Calculated properties

DD-r²SCANH run on rhombohedral KScIn₂Br₆ (potassium scandium indium bromide) (space group #146), R3 order with 60% unlike pairs (remark: doubtful: a label or description may not fit the structure that was computed) finished: calculated band gap = 4.23 eV
PBEsol run on Fe4CoPdMn2 (space group I4/mmm) (remark: doubtful) finished: mass density = 9.362 g/cc, mean distance to the closest neighbouring atom = 2.458 angstrom, lattice constant a = 3.525 angstrom, c-axis lattice parameter = 14.23 angstrom, mean distance between the manganese site and the 12 closest atoms = 2.463 angstrom
rev-vdW-DF2 run on orthorhombic Co₃Cu₃Sn₂ intermetallic (space group #47) finished: net magnetic moment μ = 0.12 Bohr magnetons per atom
BLYP run on cubic perovskite barium ruthenate, at 12 GPa finished: density of states within about 0.2 eV of the Fermi energy = 0.657 states/eV per atom, spin polarisation of the electronic states near the Fermi level = 0.39 %, maximum local spin moment = 0.754 Bohr magnetons